Calculated properties

compound, case, method, theoretical direct band gap [eV]
ordered Sn0.5Si0.5SSe, "2D sheet, isotropic in-plane strain of +1.2%", SCAN, 0.941